HSE06+D3 gives TiW7S16 (P-6m2) a density of 7.61 g/cm³ and an energy above competing phases of 56 meV/atom. r2SCAN gives BaCa₂MgSi₂O₈ (#147) a density of 4.08 g/cm³, an energy above competing phases of -8 meV/atom and a cohesive energy of 6.12 eV/atom. r2SCANh gives TlDySe₂ (#166) a density of 7.53 g/cm³. Experiment gives it a density of 7.44 g/cm³ (α-NaFeO2 type, X-ray). r2SCAN+U gives Ba₅Co₄MnO₁₄ (#4) a density of 6.01 g/cm³ and an energy above competing phases of 14 meV/atom. r2SCAN gives Ca₃Al₂Si₂ (#71) a density of 2.23 g/cm³, an energy above competing phases of 6 meV/atom, a cohesive energy of 3.75 eV/atom and a states at Fermi level of 0.24 per eV per atom. r2SCAN gives Al₂SeO₆ (#136) a density of 4.76 g/cm³, an energy above competing phases of 34 meV/atom and a cohesive energy of 5.06 eV/atom. r2SCAN+rVV10 gives MgZn2S3 (Fdd2) a density of 3.41 g/cm³, an energy above competing phases of 31 meV/atom and a cohesive energy of 3.59 eV/atom. r2SCAN gives ErMn₂O₅ (#55) a density of 6.96 g/cm³ and an energy above competing phases of -50 meV/atom. Experiment gives it a density of 6.81 g/cm³ (X-ray). r2SCAN predicts that Fe₂ScSe₄ (#2) has a density of 5.19 g/cm³, an energy above competing phases of 96 meV/atom and a cohesive energy of 4.24 eV/atom. r2SCAN predicts that SmNi2Sn2 (P21/m) has a density of 8.64 g/cm³, an energy above competing phases of -30 meV/atom and a states at Fermi level of 0.51 per eV per atom. r2SCAN predicts that TbPt2Cu3 (P6/mmm) has a density of 12.84 g/cm³, an energy above competing phases of 20 meV/atom and a states at Fermi level of 0.24 per eV per atom. r2SCAN predicts that Y₃ZnGa₂ (#164) has a density of 5.77 g/cm³, an energy above competing phases of 56 meV/atom, a cohesive energy of 3.84 eV/atom and a states at Fermi level of 0.52 per eV per atom.